Calculated properties

Task: estimate the HSE06 result for monoclinic Ge3SnSi2N8 (Pm, monoclinic) (remark: doubtful: it includes the strain energy of another functional's geometry).
Answer: energy relative to the composition-weighted average of Ge3Si3N8 and Ge3Sn3N8 in their P-6 forms 58.66 meV/atom